Calculated properties

Q: What does r2SCAN give for the bismuth oxide Bi2O3 (C2)?
A: The crystal density is 8.52 g/cc, the ΔE vs. competing phases is 38 meV/atom and the cohesive energy (E_coh) is 3.86 eV per atom.
Experimentally, Bi2O3 (P21/c) has a cohesive energy of 1735.6 kJ/mol (298.15 K, enthalpy of atomisation at 298 K). Experimentally, Bi2O3 (bismite, P21/c) has a density of 9 g/cm³.

Q: What does r2SCAN give for ThSr2As2Se (P-3m1)?
A: The crystal density is 5.86 g/cc, the ΔE vs. competing phases is 3 meV/atom and the cohesive energy (E_coh) is 4.83 eV per atom.

Task: estimate the r2SCAN result for Zr11C8 (P2/m).
Answer: crystal density 5.87 g/cc, cohesive energy (E_coh) 7.30 eV per atom and D(E_F) 0.268 per eV per atom

Task: estimate the r2SCAN result for ordered TiGe1.5Si0.5 (C2).
Answer: crystal density 6.16 g/cc, ΔE vs. competing phases 78 meV/atom, cohesive energy (E_coh) 4.68 eV per atom and D(E_F) 0.34 per eV per atom

Q: What does r2SCAN give for the Sr-Cu compound SrCu (P63/mmc)?
A: The crystal density is 4.02 g/cc, the cohesive energy (E_coh) is 2.92 eV per atom and the D(E_F) is 0.506 per eV per atom.

Task: estimate the r2SCAN result for Cu6Ni2Re3Ta2Ti5 (P4/mmm).
Answer: crystal density 11.01 g/cc, ΔE vs. competing phases 3 meV/atom, cohesive energy (E_coh) 5.55 eV per atom and D(E_F) 0.35 per eV per atom

Q: What does r2SCAN+rVV10 give for Ge (P42/ncm)?
A: The crystal density is 5.19 g/cc and the cohesive energy (E_coh) is 4.01 eV per atom.
Measurements on Ge (cubic, Fd-3m) find a density of 5.323 g/cm³ (298 K). Measurements on Ge (diamond structure, Fd-3m) find a cohesive energy of 372 kJ/mol.

Task: estimate the r2SCAN+rVV10 result for the barium calcium hydride Ba2CaH6 (Pnma).
Answer: crystal density 3.77 g/cc, ΔE vs. competing phases 27 meV/atom and cohesive energy (E_coh) 2.94 eV per atom

Q: What does r2SCAN give for the V-Ni-Cu compound V3Ni9Cu2 (Cmmm)?
A: The crystal density is 8.74 g/cc, the cohesive energy (E_coh) is 4.68 eV per atom and the D(E_F) is 0.768 per eV per atom.

Task: estimate the PBEsol result for the strontium hafnium sulfide SrHf20S12 (P2/m).
Answer: crystal density 10.30 g/cc, ΔE vs. competing phases 64 meV/atom and D(E_F) 0.26 per eV per atom

Q: What does r2SCAN give for HfMnCu6Sb6F42 (P-1)?
A: The crystal density is 4.44 g/cc, the ΔE vs. competing phases is 54 meV/atom, the cohesive energy (E_coh) is 3.91 eV per atom and the D(E_F) is 0.30 per eV per atom.

Q: What does r2SCAN+rVV10 give for Cu2Bi2Pb2O4TeSe (Pmma)?
A: The crystal density is 9.10 g/cc, the ΔE vs. competing phases is 24 meV/atom and the cohesive energy (E_coh) is 3.90 eV per atom.

Task: estimate the r2SCAN+rVV10 result for the lithium thallium strontium oxide LiTl5Sr9O12 (P31m).
Answer: crystal density 6.63 g/cc and cohesive energy (E_coh) 4.73 eV per atom

Task: estimate the r2SCAN+rVV10 result for MoTaRbSeS3 (Pmm2).
Answer: crystal density 5.52 g/cc, ΔE vs. competing phases -4 meV/atom and cohesive energy (E_coh) 5.09 eV per atom

Task: estimate the r2SCAN+rVV10 result for the strontium bismuth oxide SrBi2O4 (P21/m).
Answer: crystal density 7.55 g/cc and cohesive energy (E_coh) 4.46 eV per atom
In the lab, SrBi2O4 (C2/m) shows a density of 7.392 g/cm³ (from XRD lattice parameters).

Q: What does r2SCAN give for Ta3Ni4Pt2 (Immm)?
A: The crystal density is 15.34 g/cc, the ΔE vs. competing phases is 14 meV/atom, the cohesive energy (E_coh) is 6.47 eV per atom and the D(E_F) is 0.38 per eV per atom.

Q: What does HSE06 give for the gadolinium silver gallium oxide Gd8AgGa7O24 (P-1)?
A: The crystal density is 8.09 g/cc and the ΔE vs. competing phases is 83 meV/atom.

Q: What does r2SCAN give for the Ti-Ta-Re-Pd compound Ti3Ta2Re4Pd (P4/mmm)?
A: The crystal density is 14.44 g/cc, the ΔE vs. competing phases is 8 meV/atom, the cohesive energy (E_coh) is 6.96 eV per atom and the D(E_F) is 0.48 per eV per atom.

Task: estimate the r2SCAN+rVV10 result for Ba6Ti4O15 (Pm).
Answer: crystal density 5.84 g/cc, ΔE vs. competing phases 34 meV/atom and cohesive energy (E_coh) 6.29 eV per atom

Task: estimate the HSEsol result for Sn5Hg6Cu12SiTe24 (C2).
Answer: crystal density 6.74 g/cc and ΔE vs. competing phases 1 meV/atom

Task: estimate the r2SCAN+U result for α-MnMoO4 (C2/m).
Answer: crystal density 4.14 g/cc and ΔE vs. competing phases 18 meV/atom
Experiment gives it a density of 4.05 g/cm³ (α, 297 K, pycnometry).

Task: estimate the r2SCAN result for ThNbGe (P4/nmm).
Answer: crystal density 9.65 g/cc, ΔE vs. competing phases 4 meV/atom, cohesive energy (E_coh) 6.01 eV per atom and D(E_F) 0.59 per eV per atom

Q: What does r2SCAN give for the cadmium aluminum tantalum oxide Cd2AlTaO6 (R-3)?
A: The crystal density is 8.00 g/cc, the ΔE vs. competing phases is 16 meV/atom and the cohesive energy (E_coh) is 5.51 eV per atom.

Q: What does r2SCAN give for Cu2BeGeS4 (I-42m)?
A: The crystal density is 4.08 g/cc, the ΔE vs. competing phases is 26 meV/atom and the cohesive energy (E_coh) is 4.00 eV per atom.